Q: What does MACE-MPA-0 (machine-learned potential) give for the (11-20) facet of trigonal NiCu2Al (P3m1, No. 156) (4.0 Å thick film)?
A: The surface energy σ is 1.45 J m⁻².